Compound; Case; Functional; Remark; Result
ZnO (wurtzite), Mg content 75% of cation sites; zero stress, one Mg36Zn12O48 SQS supercell, coherent switching path through the planar layered-hexagonal structure; r²SCAN+rVV10; "not checked against measurements; the path passes a structure below both polar states"; switching barrier E_b 11.7 meV per formula unit
thermal Rh ALD on Rh(111) with ethylcyclopentadienylrhodium dicarbonyl pulsed first and H2O second; doses: 10 Pa for 2 s then 100 Pa for 10 s, with 5 s purges; a mean-field microkinetic model on rev-vdW-DF2 (worse than guessing on published processes); "this model missed its lab check; the model has no sink for the precursor's carbon, so any that stays limits growth; self-limited growth"; net GPC (Rh, 400 °C) 5.1 atoms/nm²